Within SevenNet-l3i5 (machine-learned potential), Ti4MnMoNi2 (P4/mmm, tetragonal) is found to have a polycrystalline shear modulus in the Voigt-Reuss-Hill approximation of 43.24 GPa, a Young's modulus (Voigt–Reuss–Hill average) of 120.1 GPa, a C11 of 240.0 GPa, a C12 of 156.7 GPa, a C13 of 147.5 GPa and a C33 of 229.7 GPa.